Calculated properties

1. TiIn2ZnO6 (R3, no. 146), uniaxially strained by -3% along [0001]: SCAN+rVV10 computed band gap 2.78 eV
2. Si3C2 (Cm), +1.6% biaxial strain in the (001) plane, other dimensions held: HSE06 computed band gap 0.00 eV
3. Be3CdS3Se (Pmm2, no. 25), uniaxially strained by +1.5% along [100]: TASK computed band gap 3.92 eV
4. Ga2NP (R3m, no. 160), (0001) biaxial strain, ε = +1.5%: LDA computed band gap 0.00 eV
5. AlIn3As3Sb (Pmm2, no. 25), under 1.5 GPa pressure: HSE06 computed band gap 0.60 eV
6. Ge2SnS2Te (P3m1, no. 156): r²SCAN+SOC computed band gap 0.28 eV
7. Hf2KN3 (P-3m1, no. 164): HSE06 computed band gap 2.81 eV
8. AlZnCu4TiSc (P4/mmm, no. 123): HISS computed band gap 0.00 eV
9. BaPbNb2N2O4 (I4mm): LAK computed band gap 1.81 eV
10. Rb3ClBr2 (P-3m1, no. 164): DD-r²SCANH computed band gap 7.67 eV
11. AlTiSiN (P63mc): HSE06 computed band gap 0.00 eV
12. YAgK2I6 (R3, no. 146): r²SCAN computed band gap 3.02 eV